Computed values

- (101)-oriented TiO2/HfO2 superlattice in the rutile structure, sublayers of 3 and 1 cation planes, respectively, stress-free P21/c structure: r2SCAN+rVV10 (remark: not checked against measurements; the rutile cell can't hold a distortion that may lower it) effective coordination number of Hf 6, largest displacement of Hf from its ideal site 0.00 Å, largest displacement of O from its ideal site 0.15 Å
- non-polar orthorhombic (Pbcn) HfO2 with C on 1.56% of the anion sites and compensating vacancies on 1.56% of the O sites, Hf32CO62 cell at its equilibrium lattice parameters: r2SCAN+rVV10 effective coordination number of Hf 5.8, mean bond length of Hf 2.084 Å, effective coordination number of O 2.9, mean bond length of O 2.082 Å, effective coordination number of C 3.9, mean bond length of C 2.192 Å
- m-Hf0.5Zr0.5O2 in P21/c with Se replacing anions on 6.25% of anion sites, fully relaxed, single Hf16Zr16O60Se4 SQS: r2SCAN+rVV10 effective coordination number of Hf 6.7, mean bond length of Hf 2.143 Å, effective coordination number of Zr 6.2, mean bond length of Zr 2.159 Å, effective coordination number of O 3.4, mean bond length of O 2.147 Å
- polar orthorhombic (Pca21) Hf0.5Zr0.5O2, clamped to the polar phase's (101) plane at +1% biaxial strain, in its own lowest orientation, one quasi-random Hf16Zr16O64 cell: r2SCAN+rVV10 effective coordination number of Hf 6.8, mean bond length of Hf 2.139 Å, effective coordination number of Zr 6.7, mean bond length of Zr 2.151 Å, effective coordination number of O 3.4, mean bond length of O 2.144 Å